DFT results

Compound & Space group & Case & Method & Remark & Result \\
\hline
hexagonal NbAl$_5$ & P6$_3$22 & - & PET-MAD-S 1.6 (machine-learned potential) & - & formation energy -0.24 eV per atom \\
orthorhombic ordered Cd$_{0.5}$Zn$_{0.5}$S$_{0.25}$Se$_{0.75}$ & Amm2 & - & r2SCAN-L & - & volume 25.0 Å³ per atom \\
tetragonal YGaN$_2$ & P$\bar{4}$m2 & - & GLLB-SC & - & hole mass (harmonic mean over directions) 1.599 m_e \\
Li2YSbTe4 & P2/m & - & GGA-PBEsol & doubtful & static dielectric constant 51.7 \\
Ti6PtSn & Pm-3 & - & HSE & - & computed band gap 0.00 eV \\
tetragonal ordered HgGe$_{0.5}$Sn$_{0.5}$Bi$_2$ & I$\bar{4}$ & - & GGA-PBEsol & - & computed band gap 0.00 eV \\
La2PdCu & Amm2 & - & GGA-PBEsol & - & volume 24.3 Å³ per atom \\
tetragonal Al$_3$AsSb$_2$ & I$\bar{4}$m2 & -3% [001] uniaxial strain & GGA-PBEsol & - & volume 26.8 Å³ per atom \\
triclinic ordered InAl$_{0.5}$Ga$_{0.5}$BN$_3$ & P1 & pressure: 3 GPa & r²SCAN & - & static dielectric constant 11.2 \\
trigonal ordered CdS$_{0.25}$Se$_{0.25}$Te$_{0.5}$ & P3m1 & - & GGA-PBEsol & - & shear modulus (Hill average) 14.00 GPa; Young's modulus (Hill average) 38.18 GPa; elastic constant C11 65.90 GPa; elastic constant C12 39.02 GPa; elastic constant C13 33.64 GPa; elastic constant C33 76.15 GPa \\
orthorhombic Ni$_3$Cu$_2$Ge & Cmmm & - & vdW-DF3-opt2 & - & volume 11.3 Å³ per atom \\
CdZnSi2As4 & I-4 & +1% biaxial strain in the (100) plane & PBE0 & - & volume 23.0 Å³ per atom \\
hexagonal LaPdAl & P$\bar{6}$m2 & - & r2SCAN+SOC & - & formation energy -0.76 eV per atom \\
hexagonal NaAlPH & P6$_3$mc & pressure: 7.5 GPa & GGA-PBEsol & without LO-TO splitting & highest zone-center phonon 1715 cm⁻¹ \\
tetragonal Pt$_2$ZnAl & P4/mmm & - & optB88-vdW & - & density of states within about 0.4 eV of the Fermi level 0.259 states/eV per atom \\
Zr6GaSi & Pm-3 & - & HSE & - & volume 20.4 Å³ per atom \\
K2TeO4 & I4/mmm & - & r²SCAN & - & formation energy -1.54 eV per atom \\
orthorhombic Fe$_2$Pd$_4$CuPt & Cmmm & - & EAM (force field) & - & volume 13.6 Å³ per atom \\
trigonal ordered W$_{0.5}$Mo$_{0.5}$SiC$_2$ & P3m1 & - & OFR2 & - & density of states within about 0.2 eV of the Fermi level 0.399 states/eV per atom \\
Sn₃TeSeI₂ & No. 8 & - & DFT-LDA & - & formation energy -0.51 eV per atom \\
orthorhombic Ti$_6$HfNb$_2$In$_3$ & Cmmm & (001) biaxial strain, ε = +2.4% & PET-OMat-S (machine-learned potential) & without LO-TO splitting & highest zone-center phonon 226 cm⁻¹ \\
MgY2ScO & P4/mmm & - & SevenNet-0 (machine-learned potential) & - & elastic constant C44 36.54 GPa; Poisson's ratio (Hill average) 0.292; longitudinal speed of sound in a polycrystal 5.608 km/s; transverse speed of sound in a polycrystal 3.040 km/s; elastic Debye temperature 366.2 K \\
trigonal Ca$_2$CuZn$_6$ & P$\bar{3}$m1 & - & SevenNet-l3i5 (machine-learned potential) & - & bulk modulus 56 GPa \\
monoclinic GdYO$_2$F$_2$ & C2/m & - & r2SCANh & - & largest spin moment on one atom 6.939 μB; energy of mixing from GdOF and YOF in the R-3m structure 2.115 meV/atom \\
NaAg3ZrSe4 & P-43m & +2% biaxial strain in the (111) plane & GGA-PBEsol & - & volume 27.1 Å³ per atom \\
orthorhombic SrAlGaTe$_4$ & I222 & - & r²SCAN & - & static dielectric constant 12.1 \\
trigonal SrGeTeO$_6$ & P312 & - & AFQMC & - & cohesive energy 4.724 eV/atom \\
rhombohedral Mg$_2$Pd$_3$As & R$\bar{3}$m & - & MS-PBEl & - & density of states within about 0.2 eV of the Fermi level 0.485 states/eV per atom \\
tetragonal Zn$_2$Al & I4/mmm & - & optB88-vdW & without LO-TO splitting & highest zone-center phonon 312 cm⁻¹ \\
triclinic ordered LiTe$_{0.25}$S$_{0.75}$ & P1 & - & r2SCAN+D3(BJ)-ATM & - & mean electronic relative permittivity 5.559; long-wavelength refractive index (mean over directions) 2.358 \\
MgZn5S4Se2 & P3m1 & - & GGA-PBEsol & - & bulk modulus 69 GPa \\
trigonal YTlPbI$_6$ & P312 & - & PET-OMat-S (machine-learned potential) & - & formation energy -1.15 eV per atom \\